Task: estimate the r²SCAN result for substitutional P on Ni sites at the Σ11 (113)[1-10] symmetric tilt grain boundary of fluorite-type NiSi2 (on a Ni site at a distance of 1.9 Å from the grain boundary plane, 1 solute atom per 0.72 nm² of boundary) (remark: not checked against measurements).
Answer: ΔE_seg from a substitutional site in bulk NiSi2 (negative = attractive) -1.52 eV